When a Cl atom (in ClMoO2; bonded to Mo) of the adsorbed product of the step Ge-H* + MoO2Cl2 → Ge-MoO2Cl* + HCl on Ge(111), with one H on each top Ge atom (coverage 0.80 per nm²) is calculated with r²SCAN+rVV10 (remark: the product may have lower forms), the interatomic distance between bonded Cl and Mo atoms is 2.26 Å and the vertical distance above the highest heavy atom of the adsorbate-free surface is 3.5 Å.
We ran r²SCAN+rVV10 on a Cl atom (bonded to Mo) of intact adsorbed MoCl5 on TaN(100) (cubic, clean, distorted) (coverage 0.65 per nm²) (remark: the thin slab distorts; the surface is metastable, as it has a lower form; may be in another magnetic state) and found that its interatomic distance between bonded Cl and Mo atoms is 2.39 Å and its vertical distance above the highest heavy atom of the adsorbate-free surface is 4.0 Å.
When a Cl atom (in ClMoO2; bonded to Mo, and to Ga of the surface) of reacted MoO2Cl2 (split into ClMoO2 (on Ga and O) and Cl (on Ga)) on bare β-Ga2O3(010) (coverage 0.73 per nm²) is calculated with r²SCAN+rVV10 (remark: the surface is metastable, as it has a lower form; other products may be lower), the interatomic distance between bonded Cl and Mo atoms is 2.70 Å, the d(Cl–Ga_surf) is 2.17 Å and the vertical distance above the highest heavy atom of the adsorbate-free surface is 1.7 Å.